HSE06 on r2SCAN+rVV10 geometries predicts that rock salt GaN with Mg on 6.25% of the cation sites and compensating vacancies on 2.08% of the N sites (stress-free, one quasi-random Ga45Mg3N47 cell) (remark: this method missed its lab check) has a theoretical VBM–CBM gap (counting any defect levels) of 1.69 eV.

ωB97M-V//r2SCAN+rVV10 with a CCSD(T) cluster correction predicts that the reaction SiH4(g) + Cl* → H* + SiH3Cl(g) (exchange with a surface group; the two bonds swap partners) at a surface Ge atom on Cl-terminated Ge(110) (1.36 nm² cell) (remark: not checked against measurements; includes the strain of a crowded layer) has a ΔE‡ (from the adsorbed state) of 2.07 eV, an energy of the transition state above the separated reactants of 1.87 eV, an E_a,rev (from adsorbed products) of 2.81 eV and a max(E_j − E_i) over all states i and later states j of the reaction path, including the desorbed state of 2.07 eV.

r2SCAN+rVV10 gives the polar AbA BcB configuration of parallel bilayer MoSe2 (under a vertical pressure of 1 GPa, sites lettered from the bottom, anions in capitals) (remark: not checked against measurements) a VB edge position at Γ relative to E_vac on the upper side of -5.317 eV, a projected weight of the highest-energy valence band state on layer 1 from the bottom of 47 %, a projected weight of the highest-energy valence band state on layer 2 from the bottom of 53 %, a K-valley conduction band edge E_c relative to the vacuum level on the upper side of -4.071 eV, a CBM weight on layer 1 from the bottom of 100 % and a CBM weight on layer 2 from the bottom of 0.00 %.

PBEsol predicts that YIrGe (Pnma) (r2SCAN structure, axes b < a < c) has a ρλ along the a axis at constant λ of 35.3 ×10⁻¹⁶ Ω m², a (ρ₀λ)_b, constant mean free path of 21.9 ×10⁻¹⁶ Ω m², a (ρ₀λ)_c, constant mean free path of 29.0 ×10⁻¹⁶ Ω m² and a resistivity-mean free path product ρλ in the constant-λ approximation (from the orientationally averaged conductivity) of 27.6 ×10⁻¹⁶ Ω m².